DFT results

## Li2TcF7 (C2/c)
r²SCAN results
hole mass parallel to the c-axis: 14 m₀

## C4H16I4N2O2Pb (P21/c, monoclinic)
r2SCAN+rVV10 results
b-axis hole effective mass: 0.43 m₀
mh* (6° from c*): 0.45 m₀
effective mass of holes at 6° to the a-axis: 0.64 m₀

## C10H14B2Cl4MnN2O4 (P-1, triclinic)
r2SCAN+rVV10 results
effective mass of holes at 6° to the a-axis: 23 m₀

## Li4Ba2SrP4 (lithium barium strontium phosphide) (Immm, orthorhombic)
r²SCAN results
b-axis hole effective mass: 0.30 m₀
hole effective mass along a: 0.40 m₀
hole mass parallel to the c-axis: 4.2 m₀

## La2Mo2O9 (lanthanum molybdenum oxide) (P1, triclinic)
r²SCAN results
effective mass of holes at 2° to the a-axis: 1.3 m₀
effective hole mass along a direction 10 degrees from the crystallographic b axis: 15 m₀
mh* (10° from c*): 21 m₀

## Ra2UO4 (radium uranium oxide) (Pbam, orthorhombic)
r2SCAN+U results
hole mass parallel to the c-axis: 2.5 m₀

## K2Au2USe4 (potassium gold uranium selenide) (C2/m, monoclinic)
r2SCAN+rVV10 results
b-axis hole effective mass: 0.36 m₀
hole effective mass along a: 2.6 m₀

## CuNb2O6 (copper niobium oxide) (C2/m, monoclinic)
r²SCAN results
b-axis hole effective mass: 4.0 m₀
hole effective mass along a: 8.8 m₀